r²SCAN predicts that hexagonal MgCu3 (space group P63/mmc, No. 194) has an atomic volume of 14 Å³ per atom.
r²SCAN+rVV10 predicts that MoGe (space group P213) has a net magnetization of 0.0 Bohr magnetons per atom.
r²SCAN+rVV10 gives K3BiO4 (space group P-1) an E_f of -1.5 eV/atom.
r²SCAN+rVV10 predicts that the orthorhombic YRuAl (100) surface (space group Pnma, No. 62) has a surface formation energy of 1.7 J/m^2.
the study of adsorption in HSE06+D4 (starting from r²SCAN's structures) predicts that the (110) surface of Ag2MgGeS4 (space group I-4) has a H* adsorption energy ΔE_ads (hybrid DFT, HSE06+D4) of 0.76 eV.
HSE gives zinc-blende MgO a calculated energy band gap of 5.3 eV. As measured, MgO (Fm-3m) has a band gap of 7.7 eV (approximate).
r²SCAN gives the orthorhombic Mn2Pd3 (110) surface (space group Cmmm, No. 65) a surface formation energy of 1.8 J/m^2.
r²SCAN predicts that orthorhombic BaLa3MgAlO8 (space group Amm2, No. 38) has an E_f of -3.4 eV/atom.